According to a mean-field microkinetic model on optB88-vdW//rev-vdW-DF2 (worse than guessing on published processes), thermal atomic layer deposition of Ru on Ru(10-11) using Ru(EtCp)2 and N2H4 (doses: 10 Pa for 2 s then 100 Pa for 10 s, with 5 s purges) (remark: this model missed its lab check; the model has no sink for the precursor's carbon, so any that stays limits growth; no growth of Ru; that may be false, as this functional puts deposition too far uphill) has a net growth per cycle (GPC) of Ru at 300 °C of 0.023 atoms/nm².